First-principles data

AlAs0.5625Sb0.4375/GaAs0.375Sb0.625 on InP(001) was studied in HSE06 + SOC, where its electron barrier from the first layer into the second equals -0.263 eV, its hole barrier from the first layer into the second equals -0.641 eV, its computed first layer's gap equals 1.55 eV and its computed second layer's gap equals 0.648 eV. amorphous SiN₀.₈O₀.₈ on top of 4H-SiC was studied in r2SCAN with hybrid band edges (remark: a learned potential made the glass; this method failed a lab check: barrier for electrons), where its electron barrier equals 2.36 eV. Within r2SCAN+rVV10, orthorhombic Ni₂Ge (001) deposited on orthorhombic CuTe (001) is found to have a work of separation of 1.46 J/m², a shortest distance across of 2.46 Å and a contact potential of 0.101 eV. Within r2SCAN+rVV10 with HSE06 band edges, a trigonal BaMg₂Bi₂ (101̄1)/orthorhombic ScAlN₂ (100) [wurtzite (11-20)] heterostructure is found to have a valence offset (film less substrate) of 1.35 eV and a conduction offset (film less substrate) of -2.29 eV.